Calculated properties

a-Al2SiO5, reaction Al-O + HBr → Al-Br + H-O of one molecule with one Al-O bond, attack at the Al of one AlO4 unit, 1.81 Å bond taken as typical, leaving O shared by 3 Al at 110° and 115° to this bond | PBE0-D3(BJ) on r²SCAN+rVV10 geometries (remark: not checked against measurements; a learned potential made the glass; the search is unsure in glasses with a metal) | ΔE(free molecule + empty glass → pre-reaction complex) 1.69 eV
B/P co-doped amorphous silica (3 B and 2 P per 14 Si, Si28B6P4O75 supercell), reaction P-O + HCl → P-Cl + H-O of one molecule with one P-O bond, for cleavage of one typical 1.56 Å bond between the P under attack (bound to 4 O) and the departing O (bound to 1 P and 1 Si, bond angle 147°) | r²SCAN on r²SCAN+rVV10 geometries (remark: not checked against measurements; the glass is a bond-switching model) | ΔE(free molecule + empty glass → pre-reaction complex) 0.30 eV
a-HfSiO4, reaction Si-O + CH3OH → Si-OCH3 + H-O of one molecule with one Si-O bond, for one 1.62 Å Si–O bond chosen for a low-energy transition state, attacked Si bonded to 4 O, leaving O bonded to 1 Si and 2 Hf at 93° and 171° to that bond | PBE0-D3(BJ) on r²SCAN+rVV10 geometries (remark: not checked against measurements; a learned potential made the glass; other bonds change too; the search is unsure in glasses with a metal) | ΔE(free molecule + empty glass → pre-reaction complex) -0.69 eV
a-TiSi2O6, reaction Si-O + NH3 → Si-NH2 + H-O of one molecule with one Si-O bond, at one Si–O–Ti linkage of 159° chosen for a low-energy product, scissile bond 1.61 Å, 4 O around the attacked Si, 1 Si and 1 Ti around the leaving O | rev-vdW-DF2 on r²SCAN+rVV10 geometries (remark: not checked against measurements; a learned potential made the glass; other bonds change too; the search is unsure in glasses with a metal; includes a lasting rearrangement of the glass) | ΔE(free molecule + empty glass → pre-reaction complex) -0.53 eV
a-Si:H with 10 at.% H (H12Si108 model), reaction Si-H + HCl → Si-Cl + H2 of one molecule with one Si-H bond, at a 1.5 Å bond chosen as representative, where the Si under attack has one H neighbor at 1.50 Å and three Si at 2.38, 2.39 and 2.41 Å, and the leaving H is bound to 1 Si | rev-vdW-DF2 on r²SCAN+rVV10 geometries (remark: not checked against measurements; a learned potential made the glass; some cells of the glass have a lower form) | ΔE(free molecule + empty glass → pre-reaction complex) 0.78 eV
a-Hf2Si2O5N2, reaction Si-O + HBr → Si-Br + H-O of one molecule with one Si-O bond, at one 1.6 Å bond picked for a low transition state and for a low product, with the attacked Si bonded to 3 O and 1 N, and the leaving O to 1 Si and 1 Hf at an angle of 137° to the bond | r²SCAN on r²SCAN+rVV10 geometries (remark: not checked against measurements; a learned potential made the glass; other bonds change too; the search is unsure in glasses with a metal) | ΔE(free molecule + empty glass → pre-reaction complex) 0.85 eV
a-WO3, reaction W-O + NH3 → W-NH2 + H-O of one molecule with one W-O bond, for one representative 1.93 Å W–O bond, attacked W coordinated by 6 O, leaving O by 2 W, W–O–W angle 109° | r²SCAN on r²SCAN+rVV10 geometries (remark: not checked against measurements; a learned potential made the glass; its cells are open ones, with large voids; the search is unsure in glasses with a metal) | ΔE(free molecule + empty glass → pre-reaction complex) -0.59 eV
a-HfAl2O5, reaction Hf-O + H2 → Hf-H + H-O of one molecule with one Hf-O bond, for a single typical 2.11 Å bond, target Hf 8-fold coordinated by O, leaving O attached to 2 Al and 1 Hf at 106° and 113° to the bond | rev-vdW-DF2 on r²SCAN+rVV10 geometries (remark: not checked against measurements; a learned potential made the glass; other bonds change too; the search is unsure in glasses with a metal) | ΔE(free molecule + empty glass → pre-reaction complex) 1.63 eV